* B2 NiAl (Pm-3m), -1.6% uniaxial strain along [001]: r2SCAN average DOS within approximately ±0.2 eV of the Fermi level 0.398 states/eV per atom, average Fermi velocity 7.608 10⁵ m/s, strain energy per atom 0.654 meV/atom, applied uniaxial stress (σ > 0 for tension) -1.217 GPa
* Ga3InSe3S (P3m1, no. 156), at 2 GPa: PBE+D3(BJ) a-axis lattice constant 3.741 Å, cell length c 15.44 Å, density ρ 5.261 g/cc, ⟨d_NN⟩ 2.470 Å, d_min(Ga–first shell) 2.380 Å, maximum first-shell Ga–neighbour separation r_max 2.590 Å
* LuGaO3 (R32, no. 155): PBE V/N 12.1 Å^3/atom
* TiW4CN4 (P3m1, no. 156): SevenNet-l3i5 (machine-learned potential) V/N 10.3 Å^3/atom
* Pb8Eu2BaLi4 (C2/m, no. 12): PBE+U magnetic moment per atom 0.94 Bohr magnetons per atom
* V3NiCu2O8 (C2/m, no. 12): PBE+U magnetic moment per atom 0.07 Bohr magnetons per atom
* WMoO5 (I4mm, no. 107), at 3 GPa: PBE average DOS within approximately ±0.2 eV of the Fermi level 0.400 states/eV per atom
* VNb2Ta3N6 (P-6, no. 174), under uniaxial strain of +1% in the [0001] direction, other dimensions fixed: PBEsol theoretical E_gap 0.00 eV
* zinc-blende tantalum(III) nitride: optB88-vdW (remark: without LO-TO splitting) top zone-centre optical mode 362 cm⁻¹
* strontium digallide (P6/mmm, no. 191), under uniaxial strain of -4.5% in the [1-100] direction, other dimensions fixed: optB88-vdW average DOS within approximately ±0.2 eV of the Fermi level 0.427 states/eV per atom, average Fermi velocity 5.740 10⁵ m/s, applied uniaxial stress (σ > 0 for tension) -5.734 GPa
* SnAlCu (I4mm, no. 107): PBE E_form 0.11 eV atom⁻¹
* Ca2Rb2AsSb (P4mm, no. 99), +1% equibiaxial strain in (001): PBEsol strain along the (001) plane normal -0.874 %
* Ag3Zn3Ge2 (Pmm2): PBE average DOS within approximately ±0.2 eV of the Fermi level 0.349 states/eV per atom
* SnMgAs2 (P3m1, no. 156): revPBE (remark: doubtful) c44 13.88 GPa, Poisson's ratio (Voigt–Reuss–Hill average) 0.314, aggregate compressional wave velocity V_P 3.908 km/s, v_t (polycrystal) 2.034 km/s, Debye temperature from elastic constants 218.1 K
* ZrSiC2 (P63mc, no. 186): TPSS V/N 13.4 Å^3/atom
* HgCdTe2 (R3m, no. 160): PBE (remark: without LO-TO splitting) top zone-centre optical mode 133 cm⁻¹